With HSE06 on r2SCAN+rVV10 geometries, we obtain for t-ZrO2:Lu (P42/nmc) with 12.5% Lu on the cation sublattice and 3.12% charge-compensating V_O on the O sublattice (cell and ions relaxed to zero stress, single Zr28Lu4O62 SQS cell) (remark: not checked against measurements) a computed band gap (counting any defect levels) of 5.51 eV.